PET-MAD-S 1.6 (machine-learned potential) run on MgCdSeTe (R3m) finished: ΔHf = -1.0 eV atom⁻¹